Nd2US5 [Pnma], (110) surface, ending in S over 2 S by r2SCAN meta-GGA → surface energy σ 0.73 J/m2